Ti3InC2 MAX phase; r2SCAN meta-GGA; E_f: -0.89 eV/atom